Simulation summary

r2SCAN+rVV10 predicts that an inhibitor layer of phenylphosphonic acid (bound by PhPO3H2 + OH* → PC6H5O3* + H* + H2O) on amorphous HfO2 with 6.7 OH per 100 Å² of surface (lateral cell area 1.19 nm², 0.8 molecules per square nanometre) (remark: one patch of a glass that a learned potential made; the first product reacted further) has a mean length of the O-Hf bonds to the surface of 2.05 Å, a mean Bader charge of a molecule's largest adsorbed fragment of -1.50 e and a change in the cell's dipole moment from the uninhibited surface (positive if its positive end points outward) of -0.38 e Å.